Q: What does r2SCAN+rVV10 give for BiGa4Li7O12 (space group Pmn2_1)?
A: The incompressibility is 91 GPa.

Task: estimate the r2SCAN+rVV10 result for Te4Zr (space group P4/mcc).
Answer: ρ 6.34 g cm⁻³, decomposition energy ΔEd (compound minus competing phases) 19 meV per atom, cohesive energy per atom 3.86 eV/atom and density of states at the Fermi level 0.24 per eV per atom

Task: estimate the r2SCAN result for CrZr31O15N33 (space group P1).
Answer: enthalpy of formation -2.3 eV/atom

Q: What does r2SCAN+rVV10 give for Al2CsLiZn12 (space group P-62m)?
A: The volume per atom is 18 A^3/atom.

Task: estimate the r2SCAN result for As2CoNi (space group Pmma).
Answer: largest local moment 0.75 μ_B, saturation magnetization 0.00 T, magnitude of the spin polarisation of the Fermi-level density of states 0.00 % and energy by which FM order is favored over the best competing order -9 meV per magnetic atom

Task: estimate the r2SCAN result for Ni6Pt5Ru (space group Pmmm).
Answer: incompressibility 232 GPa

Task: estimate the r2SCAN result for CsNiPd3Te2 (space group Amm2).
Answer: net magnetic moment μ 0.0 μ_B/atom

Task: estimate the r2SCAN result for a (100)-oriented Cu7S4 surface (space group P-43m).
Answer: electron work function 5.4 eV

Q: What does r2SCAN give for Al12BaCsLaLi4N16Sr (space group I-4)?
A: The ε_elec from r2SCAN is 4.84.

Q: What does HSE06 give for Ga6In9K2O24Tl (space group C2/m)?
A: The computed band gap Eg is 2.6 eV.

Q: What does r2SCAN give for ScHfFeCoSi2 (space group Pmn21)?
A: The enthalpy of formation is -0.7 eV/atom.

Q: What does r2SCAN+rVV10 give for CCPS (space group P2_1/c) (remark: the magnetic order is undecided)?
A: The largest local moment is 2.76 μ_B, the saturation magnetization is 0.00 T and the energy by which FM order is favored over the best competing order is 0.0 meV per magnetic atom.

Q: What does r2SCAN give for Bi2Co2O7 (space group Fd-3m)?
A: The ρ is 8.71 g cm⁻³, the decomposition energy ΔEd (compound minus competing phases) is 81 meV per atom and the cohesive energy per atom is 4.21 eV/atom.

Q: What does HSE06 give for FeInO6Te (space group P321)?
A: The computed band gap Eg is 3.7 eV.

Task: estimate the r2SCAN+rVV10 result for BiCaLi7 (space group P3m1).
Answer: enthalpy of formation -0.2 eV/atom

Q: What does r2SCAN give for Mg3Cu2 (space group P42/mnm)?
A: The G is 40 GPa and the modulus of elasticity is 100 GPa.